According to HSE06, In3Al2PAs4(100) surface (Imm2) (6.2 Å thick layer) has a surface energy γ of 0.70 J/m².
According to HSE06, Co2NiAl4(11-20) surface (R3m) (5.4 Å thick layer) (remark: doubtful: it includes the strain energy of another functional's geometry) has a surface energy γ of 1.52 J/m².
According to HSE06, RbO2F2(010) surface (C2/m) (6.6 Å thick layer) (remark: doubtful: it includes the strain energy of another functional's geometry) has a surface energy γ of 0.03 J/m².
According to BLYP, γ-CuI(110) surface (F-43m) (10.5 Å thick layer) has a surface energy γ of 0.07 J/m².
At the HSE06 level, orthorhombic CaZrO3(001) surface (Pnma) (11.1 Å thick layer) shows a surface energy γ of 1.21 J/m².
At the r2SCAN+rVV10 level, the (100) surface of Li2HgSiSe4 (I-42m) (14.3 Å film) (remark: doubtful: it includes the strain energy of another functional's geometry) shows a surface energy γ of 0.58 J/m².
At the PBEsol level, Ta2WCu(110) surface (P4/mmm) (9.2 Å thick layer) shows a surface energy γ of 2.68 J/m².
According to r2SCAN+rVV10, SrNi2Ga2(010) surface (Fddd) (7.8 Å thick layer) has a surface energy γ of 1.30 J/m².